r2SCAN gives the (112̄0) facet of MgScGaO₄ in R3m (4.9 Å slab) a mean distance to the nearest neighbour of 1.934 Å, a distance between the film's outermost nuclei of 3.491 Å and a shortest distance between two atoms of 1.860 Å. PBEsol gives In₂ScGa₃N₆ in Cm a hole mass (harmonic mean over directions) of 0.421 m_e. r2SCAN gives zinc incorporated on the thallium sublattice (ZnTl) (10-fold site) in tetragonal thallium monosulfide in I4/mcm (1-in-16 replacement) a lattice constant a of 7.799 Å, a lattice constant c of 6.877 Å, a mean distance from the doped site to its 10 nearest neighbours of 3.292 Å and a change in volume per atom of -2.295 %. PBE predicts that a neutral missing sodium atom (VNa) in alpha-Na₂MgPb (32-atom supercell, referenced to the pure elements) has a formation energy of 0.57 eV. HSE06@PBE gives the (112̄0) facet of Mg₂SSe in R3m (6.1 Å slab) an electron affinity of 2.83 eV. r2SCAN+D3(BJ) predicts that a sheet of In2TeS (remark: doubtful: it includes the strain energy of another functional's geometry) has an energy of mixing from InTe and InS as such sheets of 18.72 meV/atom. r2SCAN gives tungsten incorporated on the niobium sublattice (WNb) in niobium pentoxide (Nb₂O₅) in Pbam (1-in-8 replacement) (remark: doubtful) a substitution energy of 2.68 eV. HSE06 gives the (001) surface of NaBH4 in P42/nmc (5.8 Å film) an electron affinity of 0.82 eV. PBE gives a neutral missing carbon atom (VC) in antiperovskite La₃InC (40-atom host supercell) a density of states within about 0.4 eV of the Fermi level of 0.774 states/eV per atom. RPBE+D3 gives the (0001) facet of akimotoite (magnesium metasilicate) (9.1 Å slab) an electron affinity of 1.04 eV. MACE-MPA-0 (machine-learned potential) gives AlInCO in P3m1 (remark: without LO-TO splitting) a highest zone-center phonon frequency of 687 cm-1. CHGNet 0.3.0 (machine-learned potential) predicts that the (101̄0) facet of PdCoO₂ delafossite (6.6 Å slab) has a surface energy of 0.91 J/m2.